| crystal | symmetry | theory | remark | heat of formation [eV/atom] |
|---|---|---|---|---|
| LiCd2InTe4 | I-42m | AM05 | - | -0.51 |
| ThCr2Si2-type As₂BaRh₂ | - | optB86b-vdW | - | -0.82 |
| Hf₃InIr₆Mg₂ | Immm | DFT-HSE06 | - | -0.91 |
| CaLaPt4 | F-43m | MS-B86bl | - | -1.04 |
| BaZn2AgGe | I4mm | DFT-PBEsol | - | -0.32 |
| TiAlSi | P-62m | AM05 | doubtful: it includes the strain energy of another functional's geometry | -0.49 |
| Al₂CsRbS₄ | C2 | vdW-DF2 | - | -1.59 |
| AsNOTh₂ | P3m1 | DFT-HSE06 | doubtful: it includes the strain energy of another functional's geometry | -2.43 |
| ScZn₅ | F4̄3m | TPSS | doubtful: it includes the strain energy of another functional's geometry | -0.12 |
| LaO₈Si₂Ta | I4̄ | DFT-PBEsol | - | -2.91 |
| Cu₂ZnZr | Fm3̄m | r2SCAN+SOC | - | -0.25 |
| CSi₆Sn₃ | Cm | LAK | doubtful: it includes the strain energy of another functional's geometry | 0.28 |
| CoLa₂NiS₆ | R3̄ | DFT-r2SCAN | - | -1.35 |
| O₃Ti₅Zr | P31m | SCAN | doubtful: it includes the strain energy of another functional's geometry | -1.98 |
| CsIO₆Sr₂ | R3 | BLYP+D3(BJ) | - | -2.00 |
| InY₂Zn₆ | P3̄m1 | DFT-HSE06 | doubtful: it includes the strain energy of another functional's geometry | -0.32 |
| Mg2Zn4SbAs3 | Cm | DFT-PBEsol | - | -0.25 |
| CuMoNi | P6̄m2 | DFT-HSE06 | - | 0.18 |
| AlPt₂SrTi | I4̄m2 | MACE-MPA-0 (machine-learned potential) | - | -0.90 |
| Pt5Ag4 | I4/mmm | DFT-PBEsol | - | 0.03 |
| Hg₃Te₅Zn₂ | I4̄m2 | DFT-r2SCAN | - | -0.33 |
| Cl₂K₃N₄Na | Cm | DFT-HSE06 | - | -0.74 |
| Zr4NiSi | I422 | DFT-PBEsol | - | -0.56 |
| SrCaN2H | P-1 | r2SCAN+SOC | doubtful: it includes the strain energy of another functional's geometry | -0.67 |
| BiLaO₆Rh | P312 | DFT-HSE06 | - | -1.56 |
| Au₂CdGeS₃Se | Cm | DFT-PBEsol | - | -0.21 |
| CMoTi₂ | C2/m | MS-B86bl | - | -0.41 |
| CdPb₃SSe₂Te | Cm | rev-vdW-DF2 | - | -0.45 |
| ScIr2In | P4/mmm | vdW-DF2 | - | -0.62 |
| Al₂Ga₂S₃Sr₂Te₅ | P1 | WC | - | -0.95 |
| AgLaYZn | F4̄3m | DFT-r2SCAN | - | -0.31 |
| RbKCd2Cl4Br2 | I4/mmm | MS2 | - | -1.47 |